First-principles data

At the DFT (r2SCAN) level, an N vacancy with added F near the interface of SiO2 on the polar faces of GaN (1.3 Å into the GaN from interface 1, the Ga face, (0001), of GaN against SiO2) (remark: one site in one model; the defect moves or rebonds away from this site; includes a wider rearrangement of the stack; its rebonding leaves an atom further out short of a bond; its depth differs with its charge; an unsure charge correction; not checked against measurements) shows a binding energy (positive if bound) relative to interstitial F 4.9 Å into the GaN (Fermi level at the VBM of GaN) of 2.08 eV.